Computed values

At the r2SCAN ΔSCF on r2SCAN+rVV10 geometries level, a Cu atom (in C5H7CuO2; bonded to 2 O, and to O of the surface) of the adsorbed product of the step O-H* + Cu(acac)2 → O-Cu(acac)* + Hacac on α-cristobalite SiO2(101) with 4.9 single silanols per nm² (coverage 0.61 per nm²) (remark: not checked against measurements; the product may have lower forms; about the mean of a spin-split line; less sure for a transition metal in a compound) shows an initial-state part of the Cu 2p3/2 shift (relative to Cu bonded to 2 O and 2 C in gaseous Cu(hfac)(vtms)) of 1.42 eV.